Computed values

compound, system, theory, energy of mixing from Al4TeSeS2 and Ga4TeSeS2 as such sheets [meV/atom]
Al7GaTe2Se2S4, sheet, MACE-MPA-0 (machine-learned potential), -10.81
AlGa7Te2Se2S4, two-dimensional crystal, PBE, 3.710